Computed values

Within ωB97M-V/SMD//B3LYP-D4, the aqueous cleavage of the Hf-N bond of Hf(OH)3-NH2 (a cluster model of the oxidised surface of a nitride of Hf) by HF2⁻ (3 further explicit waters, etchant at 1 mol/L, a path on which the metal first binds the new group) (remark: this method missed its lab check; includes the metal's uptake of water; the metal may hold too few waters) is found to have a ΔG(separated reactants → product complex) at 25 °C of -174.4 kJ/mol.

A vacancy on O's site in ZnInGaO4 (R3m) (ordered model, (1 Ga + 3 In)-coordinated O site, charge +2, no free-carrier scattering, 1e20 defects/cm³, 300 K, relaxation-time approximation) was studied in r²SCAN + T-matrix and Boltzmann transport (remark: this method missed its lab check on dopants that give free carriers; the defect's scattering is probably a little low; the real, disordered material conducts heat much less well; a lower structure may have been missed; this charge state may not be the stable one), where its phonon mean free path at 50% cumulative thermal conductivity equals 210 nm.

An O atom (in CH3AlClO3; bonded to O and Al; accepting an H bond from O) of the adsorbed product of the step O-AlMeCl* + O3 → O-AlCl(OOOMe)* (earlier: AlMe2Cl monomer binds at O-H and loses Me as CH4) on hydroxylated α-Al2O3(0001), with 15.3 bridging OH per nm² (coverage 0.73 per nm²) was studied in r²SCAN on r²SCAN+rVV10 geometries (remark: the product may have lower forms), where its ground-state partial charge on O from Bader analysis equals -0.72 e.

An O atom (in O4Ru; bonded to Ru, and to 2 Ge of the surface) of reacted RuO4 (inserted into a surface bond) on Cl-covered Ge(100)-p(2×1) with all dimers doubly occupied (one Cl per dimer Ge) (coverage 0.78 per nm²) was studied in r²SCAN+rVV10 (remark: other products may be lower), where its oxygen–ruthenium bond length equals 2.10 Å, its shortest O(adsorbate)–Ge(surface) bond length equals 1.84 Å, its largest O(adsorbate)–Ge(surface) bond distance equals 1.86 Å and its height relative to the topmost heavy atom of the surface before adsorption equals -2.0 Å.

Within harmonic transition-state theory on r²SCAN+rVV10//rev-vdW-DF2, H scission step AlH2(N(CH3)3)* → AlH(N(CH3)3)* + H* on the (111) facet of Pt (remark: the same calculation in rev-vdW-DF2 missed its lab check on barriers; a pose with a barely broken bond is lower; the path may rise further; only an estimate, as no saddle converged) is found to have a log10 of the rate constant of the forward reaction in s⁻¹ at 200 °C of 10.7, a log10 of the rate constant of the forward reaction in s⁻¹ at 300 °C of 11.0, a log10 of the rate constant of the forward reaction in s⁻¹ at 400 °C of 11.2 and a log10 of the reverse rate constant in s⁻¹ at 300 °C, per site at unit coverages of -21.3.

The etch step SF6(g) → 2 F (each on 2 Hf) + SF4 (on 1 O), with the surface's O-Hf formed, and Hf-O parted (SF6 breaking its S-F bond) on bare monoclinic HfO2(001) (1.06 nm² cell) was studied in RPBE//r²SCAN+rVV10 (remark: not checked against measurements; the surface is metastable, as it has a lower form), where its adsorption energy of the reactant in the initial state, negative when bound equals 0.40 eV and its reaction energy relative to the separated reactants equals -2.21 eV.

An O atom (bonded to 1 Ga and 3 Zn; 2.80 Å from the defect) at an O vacancy holding one H (charge +1; as H on metal; the missing O was bonded to 1 Ga and 3 Zn; nearest metals Zn at 1.6 Å, Ga at 2.3 Å, Zn at 2.5 Å, Ga at 3.0 Å and Zn at 3.2 Å) in amorphous In-Ga-Zn-O (In:Ga:Zn = 1:3:6) was studied in DFT (r2SCAN) (remark: such values missed their lab check; a learned potential made the glass), where its NQCC C_Q for ¹⁷O equals 1.83 MHz and its asymmetry parameter of the nuclear quadrupole interaction equals 0.56.

a bilayer of HfSSe (S-Hf-Se from the bottom) midway between AbC AcB and AbC BaC stacking (sites lettered from the bottom, anions in capitals) was studied in optB86b-vdW (remark: not checked against measurements), where its potential step (top vacuum minus bottom vacuum) equals -19.1 mV.

the initially bare rutile SnO2(110) surface at HBr coverage of 1.6 nm⁻² (1.29 nm² cell) was studied in r²SCAN+rVV10 (remark: from a provisional projection; sensitive to the slab's thickness), where its mean ICOHP of the intact O–Sn back bonds before modification, for surface O bonded to 1 H of the added atoms equals -6.07 eV and its average O-Sn back-bond ICOHP after surface modification (unbroken bonds, surface O with 1 added H) equals -4.17 eV.

Within DFT (r2SCAN), an In atom (bonded to 5 O; to 6 O without the defect; 2.81 Å from the defect) at an O vacancy (charge +2; the missing O was bonded to 2 In and 2 Zn; nearest metals Zn at 2.1 Å, Zn at 2.2 Å, In at 2.3 Å, In at 2.8 Å and In at 3.3 Å) in amorphous In-Zn oxide (In:Zn = 1:1) (remark: not checked against measurements; a learned potential made the glass; without the cell's charged background, about 0.2 eV higher per unit of positive charge; with the core hole its sign may differ) is found to have an In 1s binding energy shift without final-state effects, relative to the In average in the defect-free film of 0.04 eV and an initial-state indium 1s core-electron binding energy minus that of the same atom without the defect of 0.45 eV.

A Hf atom (in C8H21HfO4; bonded to 4 O, and to 3 Ru of the surface) of reacted Hf(OEt)4 (turned into C8H21HfO4 (with H from the slab, on Ru)) on Ru(0001)-(1×1)-H with H in all fcc hollows (coverage 0.63 per nm²) was studied in r²SCAN ΔSCF on r²SCAN+rVV10 geometries (remark: its lab check passed, but had no case like this; its calibration, in a metal, may not carry over; other products may be lower; less sure for a transition metal in a compound), where its BE(Hf 4f7/2) relative to the Fermi edge with single-line experimental calibration equals 15.53 eV.

Within r²SCAN+rVV10, one Br atom on free-standing 1H-MoS2 monolayer containing one O_S substitution in the upper S sublayer (remark: r2SCAN+rVV10 missed the one such barrier measured; bonds of the sheet break open; new bonds form within the sheet) is found to have a saddle-point energy for passage through the sheet relative to the isolated atom of 7.89 eV, an energy relative to ½ Br2 at the transition state for passing through of 9.04 eV and a TS energy for passing through the layer relative to the pristine-layer adatom of 8.60 eV.